Within r2SCAN meta-GGA, S migration along the Σ9 (221)[1-10] symmetrical tilt grain boundary in fcc Rh (remark: this method missed its lab check) is found to have a migration barrier of the pair of substitutional S and a vacancy on Rh sites (along [1-10]) of 0.96 eV, a migration barrier of the pair of substitutional S and a vacancy on Rh sites (along [11-4]) of 1.40 eV and a migration barrier of the S interstitial or interstitialcy (along [1-10]) of 0.75 eV.